{"compound": "isolated Co atom on a single WS2 layer", "method": "r2SCAN+rVV10", "distance to the nearest S atom (at the easiest hop's saddle) [Å]": 2.04, "height above the clean surface's outermost atom (at the easiest hop's saddle) [Å]": 1.05, "Bader charge (at the easiest hop's saddle) [e]": 0.53, "magnitude of its Hirshfeld spin moment (at the easiest hop's saddle) [μB]": 1.28}
{"compound": "a single Ru adatom on Ir(111) with a quarter monolayer of S", "method": "r2SCAN+rVV10", "remark": "functionals disagree on its spin; the added element's arrangement is assumed", "distance to the nearest S atom (at the easiest hop's saddle) [Å]": 2.16, "height above the clean surface's outermost atom (at the easiest hop's saddle) [Å]": 0.25, "Bader charge (at the easiest hop's saddle) [e]": 0.43, "magnitude of its Hirshfeld spin moment (at the easiest hop's saddle) [μB]": 1.59}
{"compound": "single Cu adatom on S-covered Co(0001) (θ_S = 0.25 ML)", "method": "RPBE", "remark": "the added element's arrangement is assumed", "distance to the nearest S atom (at its lowest site) [Å]": 2.33, "height above the clean surface's outermost atom (at its lowest site) [Å]": 0.38, "Bader charge (at its lowest site) [e]": 0.39, "magnitude of its Hirshfeld spin moment (at its lowest site) [μB]": 0.07}
{"compound": "single Cu adatom on monolayer MoS2 under 1.5% of biaxial tension", "method": "r2SCAN+rVV10", "distance to the nearest S atom (at the easiest hop's saddle) [Å]": 2.20, "height above the clean surface's outermost atom (at the easiest hop's saddle) [Å]": 1.49, "Bader charge (at the easiest hop's saddle) [e]": 0.41, "magnitude of its Hirshfeld spin moment (at the easiest hop's saddle) [μB]": 0.28}
{"compound": "isolated Ti atom adsorbed on the basal plane of single-layer 1T-HfS2", "method": "r2SCAN+rVV10", "remark": "may depend on the cell and k-mesh", "distance to the nearest S atom (at its lowest site) [Å]": 2.34, "height above the clean surface's outermost atom (at its lowest site) [Å]": 0.93, "Bader charge (at its lowest site) [e]": 1.32, "magnitude of its Hirshfeld spin moment (at its lowest site) [μB]": 1.55}